RPBE//rev-vdW-DF2 run on CH₃CH₂OH(ads) → CH₃CHOH(ads) + H(ads) on Ru(0001) at a C₂H₅ precoverage of 4.9 nm⁻², simulation cell of 1.02 nm² in the surface plane (remark: the layer has a lower arrangement that the search missed; the barrier may be too high, as the path starts above the reactants' lowest state; the search may have missed a lower arrangement of the layer; the reactant is unbound in this method, so this means little) finished: activation barrier from the adsorbed reactant = 1.44 eV
HSE06 hybrid DFT run on C-type La₂O₃, B_O (remark: an unsure finite-size correction) finished: zero phonon line (hole capture at charge +4) = 2.54 eV, relaxation energy (hole capture at charge +4) = 0.72 eV, mean phonon energy (hole capture at charge +4) = 50 meV, lower bound on the Huang Rhys factor (hole capture at charge +4) = 14.5, classical barrier to nonradiative capture (hole capture at charge +4) = 1.16 eV, emission peak if radiative (hole capture at charge +4) = 1.83 eV
r2SCAN+rVV10//rev-vdW-DF2 run on SiHI₂ adsorbed on the PF₃-precovered Si-terminated NiSi₂(111) surface (1.7 PF₃/nm²), simulation cell of 1.15 nm² in the surface plane (remark: the same calculation in rev-vdW-DF2 missed its lab check on clean surfaces; an adsorbed state may be short-lived) finished: formation energy (against HI(g), SiH4(g) and H2(g)) = -2.75 eV, change in adsorption energy from the clean surface (positive if weaker) = -0.15 eV
HSE06 hybrid DFT run on amorphous SiO₂ on an amorphous InGaZnO₄ substrate, Ga atom (bonded to 4 O at 1.78 to 1.93 Å; 4.3 Å from the defect's centre; 1.1 Å into the amorphous InGaZnO4 from the interface) at C on O's site with added H (charge +5; 5.2 Å into the amorphous InGaZnO4 from the interface) in a stack (remark: one small model of the interface; includes a wider rearrangement of the stack; an unsure alignment; atoms move off their sites) finished: intrinsic-atomic-orbital (IAO) charge of Ga (ground state) = 1.13 e